crystal, system, theory, d(Ta–Sb) for the 4 closest Sb atoms [Å]
zinc-blende gallium antimonide, "Ta_Ga, neutral, 2 unpaired electrons", DFT (PBEsol), 2.69